{"formula": "an O vacancy near the interface of GeO2 on Ge(001)", "case": "0.8 Å into the Ge from interface 2, at a site bonded to 2 Ge, Fermi level at the VBM of Ge, against O2 molecules", "xc": "HISS", "remark": "one site in one model; not converged with the cell's size; not checked against measurements", "defect formation energy E_f for q = -1 [eV]": 4.42, "defect formation energy E_f for q = -2 [eV]": 5.66}
{"formula": "B2 adsorbed on the Ru (101̄5) facet", "xc": "r²SCAN+rVV10//rev-vdW-DF2", "remark": "the same calculation in rev-vdW-DF2 missed its lab check; some starts fell apart, so it may be short-lived", "energy of formation from BH₃(g) and H₂(g) [eV]": -3.16}
{"formula": "SiHN(CH₃)₂ on Si-terminated tetragonal MoSi₂(112)", "xc": "RPBE//rev-vdW-DF2", "remark": "the same calculation in rev-vdW-DF2 missed its lab check; the surface itself rearranges", "formation energy relative to CH₄(g), NH₃(g), SiH₄(g) and H₂(g) [eV]": 1.72}
{"formula": "CF₂ adsorbed on the Mo (110) facet", "xc": "rev-vdW-DF2", "remark": "this method missed its lab check; some starts fell apart, so it may be short-lived", "reaction energy to form it from the gases HF, CH₄ and H₂ [eV]": 2.14}
{"formula": "O interstitial in low-density amorphous InGaZnO₄ (5.24 g/cm³)", "case": "at a site where it rests at charge 0 as a peroxide ion, with O bonded to Ga at 1.94 Å, Ga at 1.97 Å, and O bonded to Zn at 1.97 Å, In at 2.34 Å, Fermi level at the conduction band minimum, against ½O2", "xc": "DD-PBE0", "remark": "a learned potential made the glass; not checked against measurements, and a related check on crystals missed; one site in one model; includes a lasting rearrangement of the glass", "E^f (q = -2) [eV]": -1.88}
{"formula": "Cu(cyclo[CH2CH2CHCHCH2CHCHCH]) adsorbed on Al-terminated θ-CuAl2(001)", "xc": "rev-vdW-DF2", "remark": "this method missed its lab check", "formation energy referenced to solid Cu and gas-phase CH₄ and H₂ [eV]": 7.39}
{"formula": "a vacancy of W in amorphous Ru46W28N26", "case": "mean over sites", "xc": "r2SCAN", "remark": "not checked against measurements; a learned potential made the glass; only 2 sites gave a value; sites were chosen for an easy hop of the host's atom", "formation energy referenced to bulk W [eV]": 2.12}
{"formula": "RuH(PF₃)₃ adsorbed on the (100) facet of RuAl with Al as the terminating layer", "xc": "optB88-vdW//rev-vdW-DF2", "remark": "the same calculation in rev-vdW-DF2 missed its lab check", "formation energy taking Ru(s), HF(g), PH₃(g) and H₂(g) as the reference states [eV]": -8.70}